gas-phase reaction HfCp2Cl2 + HF → HfCp2FCl + HCl / transition-state theory on CCSD(T)//PBE0-D3(BJ) (remark: not checked against measurements; the barrier from the reactants' complex may be much higher) / log10 of the pseudo-first-order rate constant in s⁻¹ at 100 Pa of co-reactant and 200 °C: -1.0 / log10 of the pseudo-first-order rate constant in s⁻¹ at 100 Pa of co-reactant and 300 °C: -0.4 / log10 of the pseudo-first-order rate constant in s⁻¹ at 100 Pa of co-reactant and 400 °C: 0.0
the gas-phase reaction BMe3 + HF → BMe2F + CH4 / transition-state theory on PBE0-D3(BJ) (remark: not checked against measurements; the barrier from the reactants' complex may be much higher) / log10 of the pseudo-first-order rate constant in s⁻¹ at 100 Pa of co-reactant and 200 °C: -5.0 / log10 of the pseudo-first-order rate constant in s⁻¹ at 100 Pa of co-reactant and 300 °C: -3.6 / log10 of the pseudo-first-order rate constant in s⁻¹ at 100 Pa of co-reactant and 400 °C: -2.6
gas-phase reaction Rh(Me-amd)(C2H4)2 + NH3 → Rh(NH2)(C2H4)2 + HMe-amd, Me-amd: N,N'-dimethylacetamidinato / transition-state theory on CCSD(T)//PBE0-D3(BJ) (remark: not checked against measurements; the saddle lies below the separated products; the barrier from the reactants' complex may be much higher) / log10 of the pseudo-first-order rate constant in s⁻¹ at 100 Pa of co-reactant and 200 °C: -6.9 / log10 of the pseudo-first-order rate constant in s⁻¹ at 100 Pa of co-reactant and 300 °C: -4.1 / log10 of the pseudo-first-order rate constant in s⁻¹ at 100 Pa of co-reactant and 400 °C: -2.2
gas-phase reaction Co(EtCp)2 + HF → Co(EtCp)F + EtCpH / transition-state theory on ωB97M-V//PBE0-D3(BJ) (remark: not checked against measurements; a ground state's spin is unsure; the products need a change of spin; the barrier from the reactants' complex may be much higher) / log10 of the pseudo-first-order rate constant in s⁻¹ at 100 Pa of co-reactant and 200 °C: -5.7 / log10 of the pseudo-first-order rate constant in s⁻¹ at 100 Pa of co-reactant and 300 °C: -4.2 / log10 of the pseudo-first-order rate constant in s⁻¹ at 100 Pa of co-reactant and 400 °C: -3.2
the gas-phase reaction SiH2Br2 + HF → SiH2FBr + HBr / transition-state theory on ωB97M(2)//PBE0-D3(BJ) (remark: not checked against measurements; the barrier from the reactants' complex may be much higher) / log10 of the pseudo-first-order rate constant in s⁻¹ at 100 Pa of co-reactant and 200 °C: -8.5 / log10 of the pseudo-first-order rate constant in s⁻¹ at 100 Pa of co-reactant and 300 °C: -6.5 / log10 of the pseudo-first-order rate constant in s⁻¹ at 100 Pa of co-reactant and 400 °C: -5.0
gas-phase reaction Ta(OtBu)5 + H2O → Ta(OH)(OtBu)4 + tBuOH / transition-state theory on r2SCAN-D4//PBE0-D3(BJ) (remark: not checked against measurements; the saddle lies below the separated products; the reactants first form a complex; the barrier from the reactants' complex may be much higher) / log10 of the pseudo-first-order rate constant in s⁻¹ at 100 Pa of co-reactant and 200 °C: 4.6 / log10 of the pseudo-first-order rate constant in s⁻¹ at 100 Pa of co-reactant and 300 °C: 4.1 / log10 of the pseudo-first-order rate constant in s⁻¹ at 100 Pa of co-reactant and 400 °C: 3.7
gas-phase reaction SiH3(NsBu2) + H2O → SiH3(OH) + HNsBu2 / transition-state theory on CCSD(T)//PBE0-D3(BJ) (remark: not checked against measurements; the barrier from the reactants' complex may be much higher) / log10 of the pseudo-first-order rate constant in s⁻¹ at 100 Pa of co-reactant and 200 °C: -7.1 / log10 of the pseudo-first-order rate constant in s⁻¹ at 100 Pa of co-reactant and 300 °C: -5.6 / log10 of the pseudo-first-order rate constant in s⁻¹ at 100 Pa of co-reactant and 400 °C: -4.5
the gas-phase reaction Si(NEtMe)4 + H2O → Si(NEtMe)3(OH) + HNEtMe / transition-state theory on PBE0-D3(BJ) (remark: not checked against measurements; the barrier from the reactants' complex may be much higher) / log10 of the pseudo-first-order rate constant in s⁻¹ at 100 Pa of co-reactant and 200 °C: -10.5 / log10 of the pseudo-first-order rate constant in s⁻¹ at 100 Pa of co-reactant and 300 °C: -8.4 / log10 of the pseudo-first-order rate constant in s⁻¹ at 100 Pa of co-reactant and 400 °C: -6.9